First-principles data

HSE06 on r2SCAN geometries run on amorphous indium-zinc oxide (1:3 In:Zn), Zn atom (bonded to 4 O; 2.49 Å from the defect) at interstitial H (charge +1; as a hydroxyl; nearest metals Zn at 2.5 Å, Zn at 2.5 Å, Zn at 2.5 Å, Zn at 2.6 Å and Zn at 2.7 Å) (remark: such values missed their lab check; a learned potential made the glass) finished: quadrupole coupling C_Q of ⁶⁷Zn = -24.1 MHz
ωB97M(2) with measured sublimation enthalpies and rev-vdW-DF2's formation energy of the solid run on reaction WBr5(g) + 9 SiH3Cl(g) → WSi2(s) + 5/2 SiBr2(g) + 9/2 SiCl2(g) + 27/2 H2(g) (remark: the same calculation in ωB97M-V missed its lab check) finished: reaction enthalpy at 298 K = 5.77 eV
rev-vdW-DF2 run on CN adlayer on Al-terminated Al₃Ti(110), A = 1.4 nm² (remark: the surface itself rearranges) finished: work function (2.9 per nm²) = 4.33 eV, mean Bader charge per adsorbate (2.9 per nm²) = -2.35 e, work function (4.3 per nm²) = 4.51 eV
DFT-HSE06 run on 4H-SiC in P63mc, N on C's site next to interstitial H, 4H polytype, charge +1, spin 1/2, on the quasi-cubic site of C, about Cs symmetry, nucleus: Si with 4 C at 1.88 to 1.91 Å and 1 H at 2.00 Å, 2.0 Å from the atom with the most spin (remark: this charge is never the stable one) finished: net spin on the atom (in its Voronoi cell) = 0.012 electrons, net s spin on the atom (in its PAW sphere) = 0.005 electrons, net p spin on the atom (in its PAW sphere) = -0.004 electrons, net d spin on the atom (in its PAW sphere) = 0.010 electrons